First-principles data

gas-phase dissociative electron attachment e⁻ + Ga(OMe) → Ga⁻ + OCH3 by CCSD(T)//ωB97X-D3(BJ) (remark: not checked against measurements; an atom's spin-orbit lowering may be too small) -> thermodynamic energy threshold E_thr at 0 K 3.89 eV
rhombohedral ZnInGaO₄ in R3m, rhombohedral, sodium at the zinc position (Na(Zn)) by r2SCAN with HSE06 band edges + a polaron self-interaction correction (remark: the host's gap may be too narrow; this method missed its lab check) -> trap level Et − Ev (0/1-) 0.88 eV, trap depth Ec − Et (0/1-) 2.15 eV
amorphous In-Ga-Zn oxide (In:Ga:Zn = 10:1:1), Ga atom (bonded to 4 O; 2.39 Å from the defect) at interstitial H (charge -1; as a hydroxyl; nearest metals Ga at 2.4 Å, In at 2.8 Å, In at 3.0 Å, In at 3.1 Å and In at 3.1 Å) by HSE06 on r2SCAN geometries (remark: such values missed their lab check; a learned potential made the glass; metals trap two of the electrons, and in HSE06 such forms are almost never as stable as charge +1; includes a lasting rearrangement of the glass) -> quadrupole interaction constant C_Q of the ⁷¹Ga nucleus 12.4 MHz
alpha-quartz SiO2 in P3221, interstitial H, in the lowest form on its migration path by HSE06 (remark: not checked against measurements) -> V_rel (q = +1, EF = VBM) -1.1 Å3, relaxation volume in charge state +1 with the Fermi level at the conduction band minimum 15.8 Å3
baddeleyite-type HfO₂, argon interstitial (Arᵢ), in the lowest form on its migration path by PBEsol (remark: not checked against measurements) -> P_min (q = 0), lowest principal value of the elastic dipole tensor Pij (P > 0 for expansion) 11.7 eV, second-largest principal component of the elastic dipole tensor for charge state 0 (positive if the defect expands the lattice) 15.1 eV, P1 in the 0 charge state (elastic dipole principal values ordered P1 ≥ P2 ≥ P3, positive for dilatation of the crystal) 17.9 eV
bare TiN(100) surface, reaction AlHMe2 → AlMe2* + H* (AlHMe2 = hydridodimethylaluminium), 1.16 nm² cell, gas at 10 Pa by transition-state theory on rev-vdW-DF2//r2SCAN+rVV10 (remark: this method missed its lab check on sticking probabilities; with estimated vibrations) -> common logarithm of the forward reaction rate coefficient (per second, from the adsorbed state) at 250 °C -3.8
gaseous Ti(NH2)2(NMe2), name: diamido(dimethylamido)titanium by ωB97M-V without VV10//ωB97X-D3(BJ) (remark: not checked against measurements) -> mean static electronic polarizability ⟨α⟩ 14.2 Å3
cubic BN in F4̄3m, cubic, in tension along [111], other stresses relaxed by HSE06 on r2SCAN geometries (remark: the same calculation in r2SCAN missed its lab check) -> ideal strength in tension, estimated at the strain where the r2SCAN stress peaks 63.9 GPa